Formula; Symmetry; Functional; Result; measured
Ti2NbCN2; R-3m; r²SCAN; volume 10.1 Å³ per atom; -
Cr9O14; R32; HSE06, on the structure from r²SCAN+U; electronic permittivity in HSE06 5.11; -
MgCdGe2P4; I-4; HSE06; "lattice thermal conductivity along a at 300 K by the Boltzmann equation in HSE06 14.91 W/(m K); lattice thermal conductivity along b at 300 K by the Boltzmann equation in HSE06 14.91 W/(m K); lattice thermal conductivity along c at 300 K by the Boltzmann equation in HSE06 14.13 W/(m K); free path beyond which half of the heat is carried at 300 K by the Boltzmann equation in HSE06 323.8 nm; mean lattice thermal conductivity with one isotope of each element at 300 K by the Boltzmann equation in HSE06 15.34 W/(m K); share of the heat-carrying phonons' scattering that is by four-phonon collisions at 300 K by the Boltzmann equation in HSE06 8.0 %"; -
Ta2O5; C2; r²SCANh, of the electrons alone, at long wavelengths; "birefringence 0.322; refractive index 2.263"; Ta2O5 (phase not stated): refractive index = 2.28 (at 400 nm)